Computed values

Compound  Symmetry  Method  Shear modulus [GPa]  Young's modulus [GPa]
MgPt$_4$Sn$_7$  #121  PBEsol  35  94
ZrSn2  Fddd  r2SCAN  61  151
Cs2AgUBr6  I4/m  r2SCAN+rVV10  6  17
Ti$_3$Au$_2$C$_2$  #166  r2SCAN  77  200